Calculated properties

Calculations on the (V_Si–N_C) defect complex in 3C-SiC (F-43m) (3C polytype, charge 0, spin 3/2, about C3v symmetry, nucleus: Si with 4 C at 1.84 to 1.90 Å, 1.84 Å from the atom with the most spin, mean of 3 alike) with HSE06 (remark: a state with opposed spins is lower; not HSE06's ground state) yield a net spin on the atom (in its Voronoi cell) of 0.011 electrons, a net s spin on the atom (in its PAW sphere) of -0.004 electrons, a net p spin on the atom (in its PAW sphere) of -0.008 electrons and a net d spin on the atom (in its PAW sphere) of 0.012 electrons.
Calculations on Mg on Si's site in diamond cubic Si (Fd-3m) (charge 0, spin 1, about C3v symmetry, nucleus: Si with 4 Si at 2.32 to 2.36 Å, 2.32 Å from the atom with the most spin, mean of 3 alike) with PBEsol on HSE06 geometries yield a net spin on the atom (in its Voronoi cell) of 0.016 electrons.
Calculations on the (V_O–V_O) defect complex in alpha-quartz SiO2 (P3221) (charge -1, spin 1/2, about C2 symmetry, nucleus: Si with 2 O at 1.68 Å and 2 Si at 2.53 Å, with the most spin) with DD-PBE0 on HSE06 geometries yield a net spin on the atom (in its Voronoi cell) of 0.339 electrons.
Calculations on the (Si_Hf–C_O) defect complex in baddeleyite-type HfO2 (charge +3, spin 1/2, on the O site with 3 Hf at a mean 2.08 Å, about C1 symmetry, nucleus: Hf with 7 O at 2.04 to 2.42 Å, 3.2 Å from the atom with the most spin) with PBEsol on HSE06 geometries yield a net spin on the atom (in its Voronoi cell) of 0.015 electrons.
Calculations on the V_Si defect in β-Si3N4 (P63/m) (charge 0, spin 1, about Cs symmetry, nucleus: Si with 4 N at 1.70 to 1.74 Å, 1.7 Å from the atom with the most spin, mean of 2 alike) with DD-PBE0 on HSE06 geometries yield a net spin on the atom (in its Voronoi cell) of 0.006 electrons.
Calculations on interstitial Cu in zinc-blende SiGe (F-43m) (an ordered alloy, charge 0, spin 1/2, about Td symmetry, nucleus: Ge with 4 Si at 2.40 to 2.41 Å, 4.86 Å from the atom with the most spin, mean of 4 alike) with DD-PBE0 on HSE06 geometries (remark: probably depends on the cell's size) yield a net spin on the atom (in its Voronoi cell) of 0.023 electrons.
Calculations on the Ti_Si defect in Si2N2O (Cmc21) (charge -2, spin 1, about C1 symmetry, nucleus: Si with 3 N at 1.64 to 1.75 Å and 1 O at 1.65 Å, 3.13 Å from the atom with the most spin) with r2SCAN on HSE06 geometries (remark: this charge is never the stable one; the ground state is unsure) yield a net spin on the atom (in its Voronoi cell) of 0.019 electrons.
With r2SCAN on HSE06 geometries, we obtain for the V_Ga defect in GaP (charge -2, spin 1/2, about C3v symmetry, nucleus: Ga with 4 P at 2.32 to 2.39 Å, 4.48 Å from the atom with the most spin, mean of 6 alike) a net spin on the atom (in its Voronoi cell) of -0.001 electrons.